First-principles data

Sr2PtPd3Si4 (space group C222), neutral Pd vacancy (4-fold site), 30-atom cell, from the pure elements by r²SCAN+D3(BJ)+SOC (remark: doubtful: it includes the strain energy of another functional's geometry) => defect formation energy 1.95 eV
AuAl (space group I4/mcm), Si substituting for Al, 1 in 16 by PET-OMat-S (machine-learned potential) => ΔE$_{sub}$ 0.67 eV